Calculated properties

Compound	Space group	Case	Theory	Result
AgSnCl3	R-3	(0001) surface, 12.0 Å film	AM05	E$_{surf}$ 0.0 J/m2
orthorhombic TiV$_{2}$WN$_{2}$(100) surface	Imm2	5.9 Å film	SCAN+rVV10	N(E) within ~0.2 eV of E$_{F}$ 0.873 states/eV per atom